First-principles data

crystal	case	method	remark	result
adsorbed SiH2I on Me-amd-precovered (1.9 nm⁻²) Ni/Si-terminated NiSi(111)	1.54 nm² cell, Me-amd: N,N'-dimethylacetamidinate	rev-vdW-DF2	the layer rearranges into a higher form than its reference, and a lower one may exist; the search may have missed a lower arrangement of the layer	shortest Si-Si bond length at the adsorbate/surface interface 2.33 Å; Si–H bond length in the adsorbate 1.50 Å; Si–I bond length in the adsorbate 2.54 Å
SiCl on Si-precovered (11.8 nm⁻²), Si-terminated TaSi2(10-12)	in-plane cell area 1.53 nm²	rev-vdW-DF2	the surface itself rearranges; the layer rearranges into a higher form than its reference, and a lower one may exist	shortest Si-Si bond length at the adsorbate/surface interface 2.31 Å; Si–Cl bond length in the adsorbate 2.09 Å
SiH4 adsorbed on the Si-terminated NbSi2(10-12) surface pre-covered by 5.2 I nm⁻²	in-plane cell area 1.53 nm²	rev-vdW-DF2	the layer rearranges into a higher form than its reference, and a lower one may exist	shortest Si-Si bond length at the adsorbate/surface interface 2.49 Å; nearest surface Nb distance from adsorbate Si 2.60 Å; nearest surface Nb distance from adsorbate H 1.89 Å; nearest surface Si distance from adsorbate H 1.68 Å; longest Si-H bond length in the adsorbate 1.84 Å